Calculated properties

r2SCAN+D4 gives the point defect N(S) (site 2 of 4) in B₂S₄Sr (space group No. 9) (1-in-24 replacement) (remark: doubtful: the cell isn't fully relaxed) a substitution energy of 1.69 eV.
LDA predicts that H₆K₃Re (space group No. 225) has a net magnetic moment μ of 0.20 μB per atom.
PBEsol gives NiPdSrZn (space group No. 160) a density of states within about 0.4 eV of the Fermi energy of 0.513 states/eV per atom.
r2SCAN+D4 gives Mg2Cd4S3Se3 (space group P3m1) a computed widest DOS gap near the Fermi level EF of 1.601 eV and a computed energy gap between occupied and unoccupied states of 1.601 eV.
r²SCAN gives the point defect Bi(Fe) in Br₄FeLi₂ (space group No. 65) (1-in-4 replacement) a net spin magnetization integrated over the cell of 11 μ_B and a highest spin moment of any atom of 3.409 μ_B.
PET-OMat-S (machine-learned potential) predicts that Ga₂In₂S₅Se (space group No. 5) (remark: without LO-TO splitting) has a top zone-centre optical mode of 323 cm⁻¹.
r²SCAN gives a neutral H interstitial in VS (space group P-6m2) (36-atom cell, S-rich) an E_form of 0.54 eV.
PBEsol+SOC predicts that monoclinic Ba₂CuO₇Si₂ has a highest spin moment of any atom of 0.606 μ_B and a maximum absolute site-resolved orbital moment m_orb of 0.150 μ_B.